Calculated properties

- an antiparallel bilayer of WS2 on MoS2 midway between AbA BaB and AbA CbC stacking, sites lettered from the bottom, anions in capitals, strained to a common lattice, doped by two symmetric gates, carriers at 300 K, atoms held fixed: DFT-LDA (remark: not checked against measurements) electronic free energy relative to AbA BaB stacking with 3×10¹³ electrons per cm² 28.14 meV per unit cell
- 180°-twisted MoSe2-on-WSe2 bilayer with eclipsed cations and staggered anions (AbA CbC), sites lettered from the bottom, anions in capitals, strained to a common lattice, doped by two symmetric gates, carriers at 300 K, atoms held fixed: rev-vdW-DF2 with spin-orbit coupling (remark: not checked against measurements) electronic free energy relative to AbA BaB stacking with 3×10¹³ electrons per cm² 26.28 meV per unit cell